compound, symmetry, case, method, formation enthalpy [eV]
HfGe2Si3N8, C2/m, "neutral Ge-on-Si antisite (4-fold site), 56-atom cell, from the pure elements", MACE-MPA-0 (machine-learned potential), 1.74